DFT results

- Sc2Ge5 [Pmmn]: the RPA on the rivals' mixture (on r2SCAN's orbitals) RPA energy relative to competing phases 49 meV atom⁻¹